Computed values

- Ag6InSn [P4/mmm], In_Sn^0, pure-element reservoirs, 32-atom supercell: MACE-MPA-0 (machine-learned potential) formation energy E_f -0.2 eV